Simulation summary

formula; space group; functional; result
ordered LiBa0.5Ca0.5P; P-3m1; r2SCAN meta-GGA; "one-dimensional r.m.s. amplitude of vibration of lithium atoms at 298 K 0.157 Å; one-dimensional r.m.s. amplitude of vibration of barium atoms at 298 K 0.109 Å; one-dimensional r.m.s. amplitude of vibration of calcium atoms at 298 K 0.114 Å; one-dimensional r.m.s. amplitude of vibration of phosphorus atoms at 298 K 0.097 Å"
Ni8Ge; I4/mmm; r2SCAN meta-GGA; "one-dimensional r.m.s. amplitude of vibration of nickel atoms at 298 K 0.067 Å; one-dimensional r.m.s. amplitude of vibration of germanium atoms at 298 K 0.069 Å"
IrSi3As2; P1; r2SCAN meta-GGA; "one-dimensional r.m.s. amplitude of vibration of iridium atoms at 298 K 0.058 Å; one-dimensional r.m.s. amplitude of vibration of silicon atoms at 298 K 0.070 Å; one-dimensional r.m.s. amplitude of vibration of arsenic atoms at 298 K 0.067 Å"
Ca2Pt3O8; C2/m; r2SCAN meta-GGA; "one-dimensional r.m.s. amplitude of vibration of calcium atoms at 298 K 0.081 Å; one-dimensional r.m.s. amplitude of vibration of platinum atoms at 298 K 0.062 Å; one-dimensional r.m.s. amplitude of vibration of oxygen atoms at 298 K 0.083 Å"
WO2; Fm-3m; r2SCAN+U; "one-dimensional r.m.s. amplitude of vibration of tungsten atoms at 298 K 0.042 Å; one-dimensional r.m.s. amplitude of vibration of oxygen atoms at 298 K 0.056 Å"
Ir4Si5; P2_1/m; r2SCAN meta-GGA; "one-dimensional r.m.s. amplitude of vibration of iridium atoms at 298 K 0.059 Å; one-dimensional r.m.s. amplitude of vibration of silicon atoms at 298 K 0.064 Å"
SrSn4; Cmcm; r2SCAN meta-GGA; "one-dimensional r.m.s. amplitude of vibration of strontium atoms at 298 K 0.123 Å; one-dimensional r.m.s. amplitude of vibration of tin atoms at 298 K 0.134 Å"
LaHO; P4/nmm; r2SCAN meta-GGA; "one-dimensional r.m.s. amplitude of vibration of lanthanum atoms at 298 K 0.068 Å; one-dimensional r.m.s. amplitude of vibration of oxygen atoms at 298 K 0.085 Å; one-dimensional r.m.s. amplitude of vibration of hydrogen atoms at 298 K 0.150 Å"
YAgTeS; R-3m; r2SCAN+rVV10; "one-dimensional r.m.s. amplitude of vibration of silver atoms at 298 K 0.147 Å; one-dimensional r.m.s. amplitude of vibration of yttrium atoms at 298 K 0.100 Å; one-dimensional r.m.s. amplitude of vibration of tellurium atoms at 298 K 0.107 Å; one-dimensional r.m.s. amplitude of vibration of sulfur atoms at 298 K 0.098 Å"
SCl2; P212121; r2SCAN+rVV10; "one-dimensional r.m.s. amplitude of vibration of sulfur atoms at 298 K 0.174 Å; one-dimensional r.m.s. amplitude of vibration of chlorine atoms at 298 K 0.192 Å"
Ba2PaO4; Pbam; r2SCAN meta-GGA; "one-dimensional r.m.s. amplitude of vibration of barium atoms at 298 K 0.085 Å; one-dimensional r.m.s. amplitude of vibration of protactinium atoms at 298 K 0.070 Å; one-dimensional r.m.s. amplitude of vibration of oxygen atoms at 298 K 0.097 Å"
CrGeSbO6; P4_2nm; r2SCAN+U; "one-dimensional r.m.s. amplitude of vibration of chromium atoms at 298 K 0.050 Å; one-dimensional r.m.s. amplitude of vibration of germanium atoms at 298 K 0.051 Å; one-dimensional r.m.s. amplitude of vibration of antimony atoms at 298 K 0.047 Å; one-dimensional r.m.s. amplitude of vibration of oxygen atoms at 298 K 0.066 Å"
CaCu2S2; P-3m1; r2SCAN meta-GGA; "one-dimensional r.m.s. amplitude of vibration of calcium atoms at 298 K 0.089 Å; one-dimensional r.m.s. amplitude of vibration of copper atoms at 298 K 0.127 Å; one-dimensional r.m.s. amplitude of vibration of sulfur atoms at 298 K 0.086 Å"
Ca4Hf4O11; Pm; r2SCAN meta-GGA; "one-dimensional r.m.s. amplitude of vibration of calcium atoms at 298 K 0.089 Å; one-dimensional r.m.s. amplitude of vibration of hafnium atoms at 298 K 0.059 Å; one-dimensional r.m.s. amplitude of vibration of oxygen atoms at 298 K 0.088 Å"
BaP10; Cmc21; r2SCAN meta-GGA; "one-dimensional r.m.s. amplitude of vibration of barium atoms at 298 K 0.140 Å; one-dimensional r.m.s. amplitude of vibration of phosphorus atoms at 298 K 0.109 Å"
CsIn3; I-4m2; r2SCAN meta-GGA; "one-dimensional r.m.s. amplitude of vibration of cesium atoms at 298 K 0.181 Å; one-dimensional r.m.s. amplitude of vibration of indium atoms at 298 K 0.140 Å"
Ca2SnMoO6; P2_1/c; r2SCAN meta-GGA; "one-dimensional r.m.s. amplitude of vibration of calcium atoms at 298 K 0.082 Å; one-dimensional r.m.s. amplitude of vibration of tin atoms at 298 K 0.055 Å; one-dimensional r.m.s. amplitude of vibration of molybdenum atoms at 298 K 0.055 Å; one-dimensional r.m.s. amplitude of vibration of oxygen atoms at 298 K 0.082 Å"
Eu2Sn2O7; Fd-3m; r2SCAN meta-GGA; "one-dimensional r.m.s. amplitude of vibration of europium atoms at 298 K 0.066 Å; one-dimensional r.m.s. amplitude of vibration of tin atoms at 298 K 0.053 Å; one-dimensional r.m.s. amplitude of vibration of oxygen atoms at 298 K 0.075 Å"
EuF3; Pnma; r2SCAN meta-GGA; "one-dimensional r.m.s. amplitude of vibration of europium atoms at 298 K 0.068 Å; one-dimensional r.m.s. amplitude of vibration of fluorine atoms at 298 K 0.097 Å"
ordered Hf0.5Zr0.5O2; I4_1/a; r2SCAN meta-GGA; "one-dimensional r.m.s. amplitude of vibration of hafnium atoms at 298 K 0.067 Å; one-dimensional r.m.s. amplitude of vibration of zirconium atoms at 298 K 0.066 Å; one-dimensional r.m.s. amplitude of vibration of oxygen atoms at 298 K 0.084 Å"
Li2SiO3; Cmc2_1; r2SCAN meta-GGA; "one-dimensional r.m.s. amplitude of vibration of lithium atoms at 298 K 0.106 Å; one-dimensional r.m.s. amplitude of vibration of silicon atoms at 298 K 0.066 Å; one-dimensional r.m.s. amplitude of vibration of oxygen atoms at 298 K 0.084 Å"
Ni7Si; Fm-3m; r2SCAN meta-GGA; "one-dimensional r.m.s. amplitude of vibration of nickel atoms at 298 K 0.065 Å; one-dimensional r.m.s. amplitude of vibration of silicon atoms at 298 K 0.073 Å"
LiCeO2; P2_1/c; r2SCAN+U; "one-dimensional r.m.s. amplitude of vibration of lithium atoms at 298 K 0.120 Å; one-dimensional r.m.s. amplitude of vibration of cerium atoms at 298 K 0.069 Å; one-dimensional r.m.s. amplitude of vibration of oxygen atoms at 298 K 0.085 Å"
Ba(OH)Cl; Pnma; r2SCAN meta-GGA; "one-dimensional r.m.s. amplitude of vibration of barium atoms at 298 K 0.116 Å; one-dimensional r.m.s. amplitude of vibration of oxygen atoms at 298 K 0.125 Å; one-dimensional r.m.s. amplitude of vibration of hydrogen atoms at 298 K 0.182 Å; one-dimensional r.m.s. amplitude of vibration of chlorine atoms at 298 K 0.131 Å"